First-principles data

Compound  Symmetry  Theory  Volume per atom [Å^3/atom]
Y2O2Te  I4/mmm  MACE-MPA-0 (machine-learned potential)  19.3